Calculated properties

At the hybrid DFT (HSE06) level, LiSrAl2N3 [C2/m] shows a V/N of 12.1 Å³/atom.
According to DFT (r2SCAN), Ba2 Mo1 O6 Ta1 [Fm3̄m] has a formation energy from the elements of -2.99 eV per atom.
At the r2SCAN+rVV10 level, Ba2 Cu1 Hf1 O3 P1 [P4/nmm] shows a V/N of 16.9 Å³/atom.
According to hybrid DFT (HSE06), Gd3O(CO3)3(OH) [R3] has a V/N of 11.4 Å³/atom.
At the DFT (r2SCAN) level, BaPd [P63/mmc] shows a shear elastic modulus of 15 GPa and an elastic modulus of 39 GPa.
According to DFT (r2SCAN), interstitial H in tetragonal YC2 [I4/mmm] has a binding energy (BE) of one additional H atom of -0.85 eV, a relaxation volume of one H interstitial of 1.2 Å^3 and a H-induced change in net cell magnetic moment (one atom added) of 0.00 μB.
At the r2SCAN+rVV10 level, hessite (disilver telluride) shows a shear elastic modulus of 17 GPa and an elastic modulus of 47 GPa.
At the r2SCAN+U+rVV10 level, O6 Pd1 V2 [P1̄] shows a formation energy from the elements of -1.90 eV per atom.
At the DFT (r2SCAN) level, Ba5 F36 Ge1 K5 Li5 Tl2 Zn6 [Cm] shows a V/N of 13.6 Å³/atom.
At the DFT (r2SCAN) level, Bi3 Na8 Nb5 O24 [R3] shows a shear elastic modulus of 38 GPa and an elastic modulus of 97 GPa.
At the G₀W₀@r2SCAN (with r2SCAN's spin-orbit coupling added) level, Al2 As1 Ga3 O10 [R3̄] shows a theoretical smallest direct gap from G0W0 with spin-orbit coupling of 5.14 eV and a theoretical energy of the minimum direct gap above E_g in G₀W₀ with SO coupling of 0.33 eV.
According to G0W0 with spin-orbit coupling, Al8 Ga8 Ge1 Sb8 Si3 Te4 [P222] has a theoretical electronic band gap of 1.43 eV.
According to DFT (r2SCAN), V3(PO4)2 [P21/c] has a shear elastic modulus of 52 GPa and an elastic modulus of 132 GPa.
According to a fit to the RPA's screening (on r2SCAN's bands), Ti2OsIr2Ge2 [F-43m] has an inverse screening length μ of 1.48 Å⁻¹.
At the DFT (r2SCAN) level, the In2 Pd1 Pt1(022̄1) surface [P3̄m1] shows a surface energy of 1.05 J/m².
According to DFT (r2SCAN), B4 Pd7 [P2₁/c] has a ρ of 9.59 g/cc, an E_hull (compound itself excluded from the hull) of 49 meV atom⁻¹, an E_coh of 5.06 eV per atom and a DOS at E_F of 0.20 per eV per atom.